Within PBEsol ΔSCF on r2SCAN+rVV10 geometries, a Si atom (in C3H9O4Si; bonded to 2 O and C, and to O of the surface) of the adsorbed product of the step O-SiMe2(OMe)* + O3 → O-SiMe(OMe)(OOOMe)* (earlier: SiMe2(OMe)2 binds at O-H and loses OMe as MeOH) on α-cristobalite SiO2(101) with 4.9 single silanols per nm² (coverage 0.61 per nm²) (remark: its lab check passed, but had no case like this; the product may have lower forms) is found to have a Si 2p3/2 binding energy (referenced to the vacuum level of the adsorbate-free surface, calibrated to one measured line) of 107.96 eV and a Si 2p3/2 binding energy shift relative to the substrate peak of -0.44 eV.

Within ωB97M-V with measured sublimation enthalpies and rev-vdW-DF2's formation energy of the solid, the net deposition reaction 10TiF4(g) + 12SiHCl3(g) = TiSi2(s) + 9TiCl4(g) + 10SiF4(g) + 6H2(g) (remark: this method missed its lab check) is found to have a ΔH_298K for the reaction of -10.67 eV.

Sc on Si's site next to interstitial C in 4H-SiC in P63mc (4H polytype, charge -2, spin 1/2, on the quasi-cubic site of Si, about Cs symmetry, nucleus: C with 4 Si at 1.87 to 1.90 Å, 3.04 Å from the atom with the most spin, mean of 2 alike) was studied in hybrid DFT (HSE06), where its smallest-magnitude principal value of the ¹³C hyperfine tensor equals 18.6 MHz, its intermediate-magnitude principal value of the ¹³C hyperfine tensor equals 18.7 MHz, its largest-magnitude principal value of the ¹³C hyperfine tensor equals 22.0 MHz and its core-polarization contribution to the ¹³C isotropic hyperfine coupling constant equals -0.46 MHz.

Within rev-vdW-DF2, iPr-dad adsorbed on Ni/Si-terminated NiSi(010) (axes b < a < c) (iPr-dad: 1,4-diisopropyl-1,4-diazabutadiene) is found to have a minimum bond length from adsorbed-species nitrogen to surface silicon of 1.84 Å, a minimum bond length from adsorbed-species nitrogen to surface nickel of 2.16 Å, a minimum bond length from adsorbed-species carbon to surface silicon of 1.97 Å, a r_max(C–C), adsorbate-internal bonds of 1.53 Å and a longest carbon-nitrogen bond length in the adsorbate of 1.51 Å.

Within DFT (r2SCAN), a Ga atom (bonded to 5 O; to 4 O without the defect; 3.53 Å from the defect) at interstitial H (charge -1; as H on metal; nearest metals Ga at 1.5 Å, Ga at 2.4 Å, Ga at 3.1 Å, Ga at 3.2 Å and Ga at 3.3 Å) in a-Ga2O3 (remark: not checked against measurements; a learned potential made the glass; usually not the lowest form at this charge; without the cell's charged background, about 0.2 eV higher per unit of positive charge; with the core hole its sign may differ) is found to have an initial-state Ga 1s core-level shift (CLS) from the mean Ga binding energy in the defect-free film of -0.14 eV and a Ga 1s binding energy shift in the initial-state approximation, relative to the same atom without the defect of -0.61 eV.

Within B2GP-PLYP-D3(BJ)//ωB97X-D3(BJ), the gas-phase dissociative electron attachment e⁻ + Y(NMe2)3 → Y(NMe2)2⁻ + NMe2 (remark: not checked against measurements) is found to have an E_th (thermochemical, 0 K) of 2.85 eV.

the reactant complex of the gas-phase ligand exchange TiCpCl3 + Al(CH3)3 → Ti(CH3)Cl3 + Al(CH3)2Cp (singlet) was studied in ωB97X-D3(BJ), where its d(Al–C) for the bond formed by the reaction equals 3.87 Å and its Al-C Mayer bond order (bond formed by the reaction) equals 0.00.

Within DFT (r2SCAN), interstitial H at the P core of the 30° Shockley partial in GaP in F-43m (Burgers vector 1/6⟨112⟩, line along ⟨110⟩, glide plane (111), core structure: glide set, with its core atoms paired along the line, one defect per 15.4 Å of line) is found to have a d_min(H–X) in bulk, X = any neighboring atom, charge state +1 of 1.42 Å and a net charge on the hydrogen atom from Löwdin population analysis, for the bulk defect with total charge +1 of -0.02 e.

Within r2SCAN+rVV10//rev-vdW-DF2, the reaction Ir(cod)(Cp)* → Ir(cod)* + (Cp)* on Ir(111) precovered with 5.6 CO per nm² (1.61 nm² cell, cod: 1,5-cyclooctadiene) (remark: the same calculation in rev-vdW-DF2 missed its lab check on clean surfaces' barriers; the path may rise further; only an estimate, as no saddle converged) is found to have an activation energy from the adsorbed reactant of 0.51 eV.

Within r2SCAN+rVV10 on rev-vdW-DF2 geometries, an ordered monolayer of C6H6O (R-OH → RO* + H*, R = phenyl, H* on a surface anion) on unmodified ZrO2(-111) in the monoclinic phase (4.51 molecules per nm², 2 per cell) (remark: not checked against measurements) is found to have a reaction energy per molecule relative to the uncoated surface and gas-phase molecules (negative = favorable) of -1.70 eV.

Within ωB97X-D3(BJ), the pre-reaction complex of the gas-phase silylation RhCl3 + SiH2Cl2 → Rh(SiHCl2)Cl2 + HCl (singlet) is found to have a d(H–Cl) for the bond formed by the reaction of 2.61 Å and a H-Cl Mayer bond order (bond formed by the reaction) of 0.00.

Within HSE06 on r2SCAN geometries, an O atom (bonded to 1 In, 1 Ga and 1 Zn; 3.99 Å from the defect) at interstitial H (charge -1; as H on metal; nearest metals Zn at 1.6 Å, Zn at 1.9 Å, In at 2.0 Å, Zn at 2.2 Å and In at 3.4 Å) in amorphous indium gallium zinc oxide with an atomic ratio of In:Ga:Zn = 5:1:6 (remark: such values missed their lab check; a learned potential made the glass; usually not the lowest form at this charge) is found to have an electric quadrupole coupling constant C_Q of the O-17 nucleus of 4.64 MHz.